First-principles data

1. alpha-quartz SiO2 (P3221), As on Si's site next to C on O's site, net spin 0 μB at charge -1 and 1 μB at charge -2, in a metastable form at charge -1: DD-r2SCAN (remark: it has rearranged away from the named sites; one charge is never the lowest (negative U); the pair isn't bound at some charges; from an extrapolated curve; such barriers missed their lab check, and real ones can be far lower) Marcus barrier for electron capture in charge state -1 0.15 eV
2. diamond (carbon), O–vacancy pair, net spin moment: 2 μB for charge 0, 3 μB for charge -1: HISS (remark: the spin is unsure; other motions may carry the capture; the carrier changes its orbital on the way; such barriers missed their lab check, and real ones can be far lower) Marcus barrier for electron capture in charge state 0 0.29 eV, non-radiative hole-capture barrier by Marcus theory, starting from charge state -1 0.54 eV
3. monoclinic hafnium dioxide (P2_1/c, no. 14), H at an interstitial site neighboring interstitial O, total magnetization (μB): 0 for q = +1, 1 for q = 0, metastable minimum for q = 0: HISS (remark: a lower electronic state was found; one charge is never the lowest (negative U); the host also self-traps holes; from an extrapolated curve; such barriers missed their lab check, and real ones can be far lower) non-radiative hole-capture barrier by Marcus theory, starting from charge state 0 0.03 eV
4. 4H-silicon carbide (P6_3mc, no. 186), B-for-C substitution neighboring a Si monovacancy, hexagonal-site C plus hexagonal-site Si, spin moment 0 μB at q = +1, 1 μB at q = 0: DFT-HSE06 (remark: one charge is never the lowest (negative U); the same atoms are lower as another defect; the spin is unsure; it has rearranged away from the named sites; the carrier changes its orbital on the way; such barriers missed their lab check, and real ones can be far lower) Marcus barrier for electron capture in charge state +1 0.05 eV, Eb,p (classical, CC diagram, q = 0 before capture) 2.09 eV, non-radiative hole-capture barrier by Marcus theory, starting from charge state 0 1.30 eV
5. beta-silicon nitride, P-for-Si substitution neighboring a N monovacancy, N site with 3 Si ligands, mean bond length 1.74 Å, net spin moment 0 μB when the charge is +2 and 1 μB when it is +1: DFT-r2SCAN (remark: one charge is never the lowest (negative U); one vibration describes it poorly; such barriers missed their lab check, and real ones can be far lower) Marcus barrier for electron capture in charge state +2 1.04 eV, Eb,p (classical, CC diagram, q = +1 before capture) 0.07 eV, non-radiative hole-capture barrier by Marcus theory, starting from charge state +1 0.00 eV
6. zinc-blende gallium(III) arsenide (F-43m, no. 216), Sn-for-Ga substitution neighboring an As monovacancy, net spin moment: 0 μB for charge 0, 1 μB for charge -1: DFT-r2SCAN (remark: the same atoms are lower as another defect; other motions may carry the capture; such barriers missed their lab check, and real ones can be far lower) non-radiative hole-capture barrier by Marcus theory, starting from charge state -1 0.15 eV
7. β-gallia, N-for-O substitution neighboring H at an interstitial site, oxygen site having 3 gallium neighbours, mean distance 1.87 Å, excess of spin-up over spin-down worth 1 μB at charge +1 and 0 μB at charge 0, charge +1 relaxed to a metastable form: DFT-HSE06 (remark: one charge is never the lowest (negative U); from an extrapolated curve; such barriers missed their lab check, and real ones can be far lower) Marcus barrier for electron capture in charge state +1 1.32 eV
8. wurtzite aluminum nitride (P6_3mc, no. 186), Zn-for-Al substitution neighboring an Al monovacancy, net spin moment: 3 μB for charge -1, 2 μB for charge -2: HISS (remark: the spin is unsure; the pair isn't bound at some charges; the carrier changes its orbital on the way; such barriers missed their lab check, and real ones can be far lower) non-radiative hole-capture barrier by Marcus theory, starting from charge state -2 1.12 eV
9. diamond-cubic Ge (Fd-3m), B on Ge's site next to a vacancy of Ge, net spin 1 μB at charge 0 and 0 μB at charge -1: HISS (remark: the spin is unsure; a lower electronic state was found; the pair isn't bound at some charges; such barriers missed their lab check, and real ones can be far lower) non-radiative hole-capture barrier by Marcus theory, starting from charge state -1 0.03 eV
10. hexagonal La2O3 (P-3m1), vanadium (V, which isn't a vacancy) on La's site, net spin 2 μB at charge 0 and 3 μB at charge -1: DFT-r2SCAN (remark: one vibration describes it poorly; the host also self-traps holes; from an extrapolated curve; such barriers missed their lab check, and real ones can be far lower) non-radiative hole-capture barrier by Marcus theory, starting from charge state -1 0.65 eV
11. sapphire (aluminium oxide), Ga-for-Al substitution neighboring an O monovacancy, net spin moment: 0 μB for charge 0, 1 μB for charge -1: DFT-r2SCAN (remark: the carrier changes its orbital on the way; such barriers missed their lab check, and real ones can be far lower) Marcus barrier for electron capture in charge state 0 0.08 eV